CoPt2Ni (space group Pmm2), (110) surface, 4.3 Å film | r2SCAN+rVV10 | calculated band gap 0.00 eV
Hf3TaO (space group R-3m) | LAK | calculated band gap 0.00 eV
GaIn5Se3S3 (space group Cm), 2D sheet, 1 layer | rVV10 | calculated band gap 1.35 eV
Mn2SrGe2 (space group Fmmm) | r2SCAN | calculated band gap 0.00 eV
CuAu2Sc3 (space group P4/mmm), (101) slab, 12.6 Å film | HSE06 | calculated band gap 0.00 eV
TiCs2Br5I (space group I4mm), (100) slab, 7.7 Å film | HSE06 | calculated band gap 2.61 eV
GaInCdGeN4 (space group I-4) | HSE06 | calculated band gap 1.79 eV
WNb2Se4S2 (space group Cm) | r2SCAN+D3(BJ) | calculated band gap 0.00 eV
Pb2Tl2Se3 (space group C2/m) | HSE06 | calculated band gap 0.83 eV
Mo3Nb2Ti (space group Amm2), (010) slab, 6.8 Å film | HSE06 | calculated band gap 0.00 eV
Co6HfSi6 (space group P6/mmm) | HSE06 | calculated band gap 0.00 eV
AlZnAu2La, slab cut parallel to the (100) plane, about 8 Å thick | HSE06 | calculated band gap 0.00 eV